formula & symmetry & case & theory & remark & net spin moment of the cell [μB] & largest spin moment on one atom [μB] \\
\hline
Si5GeN8 & Cc & B substituting for Si (site 2 of 5), 1 in 10 & DFT-r2SCAN & - & 1 & 0.354 \\
chromium silicon tritelluride & R-3, No. 148 & Sb incorporated on the Si sublattice, 1 in 6 & rev-vdW-DF2 & doubtful: the moment doesn't fit the electron count, so bands are partly filled on this k-mesh & 17.87 & 3.044 \\
CdHgCa2S4 & P3m1 & P substituting for S (next to 1 Ca and 3 Cd), 25% P & DFT-PBE & doubtful & 0.184 & 0.094 \\
B1 zinc monoxide & - & H incorporated on the O sublattice, 25% H & PBE+U & doubtful & 0.157 & 0.019 \\